DFT results

In2Al5P3Bi4 (space group No. 160) was studied in TASK, where its theoretical band gap equals 0.0 eV. Within DFT-PBEsol, CaO2 (space group No. 139) (under 12 GPa) is found to have a theoretical band gap of 2.7 eV. WSe2 (space group P-6m2) (-3% biaxial strain in the (0001) plane) was studied in DD-RSH-CAM, where its theoretical band gap equals 1.6 eV. As measured, unstrained WSe2 (phase not stated) has a band gap of 1.2 eV (multilayer, approximate). C18H10Cl2O2Se2 (space group No. 2) was studied in SCAN+rVV10, where its theoretical band gap equals 1.3 eV. Within DFT-HSE06, Ta6FeP2 (space group No. 189) (+2.25% [1-100]/[11-20] shear strain) is found to have a theoretical band gap of 0.0 eV. Zr4SiN5 (space group R-3m) was studied in rMS-RPBEl, where its theoretical band gap equals 0.0 eV. Within TASK, NaLa2O3H (space group No. 71) is found to have a theoretical band gap of 3.7 eV. Au6Cu2Zn (space group No. 69) was studied in HSE12s (remark: doubtful: it relaxed to a cell whose proportions differ from the given one's by over 8%), where its theoretical band gap equals 0.0 eV. Within DFT-HSE06, NiGe (space group No. 12) (under biaxial strain of +0.5% in the (001) plane) is found to have a theoretical band gap of 0.0 eV. UIrSi (space group Pnma) (+1.5% biaxial strain in the (001) plane) was studied in LDA+SOC, where its theoretical band gap equals 0.0 eV. Within DFT-HSE06, NaLiSc2S4 (space group P3m1) (at 4 GPa) is found to have a theoretical band gap of 2.4 eV. Li2ThBi2 (space group No. 164) was studied in DFT-HSE06, where its theoretical band gap equals 0.7 eV. Ta2HfGe3C6 (space group No. 156) was studied in PBEsol+SOC, where its theoretical band gap equals 0.0 eV. Within r2SCANh, Mg3Hg3Se4Te2 (space group No. 156) is found to have a theoretical band gap of 0.5 eV. Within GW (G0W0 from HSE06), Sc2GaAlN4 (space group No. 82) (-3% uniaxial strain parallel to [110]) is found to have a theoretical band gap of 4.2 eV. MoFe3B4 (space group No. 8) was studied in DFT-r2SCAN, where its theoretical band gap equals 0.0 eV.